Simulation summary

Y3ScSb3Te [#38] / SG4 (remark: doubtful: it includes the strain energy of another functional's geometry) / Sc4Sb3Te–Y4Sb3Te mixing energy (Cmmm endmembers as reference) 12.54 meV per atom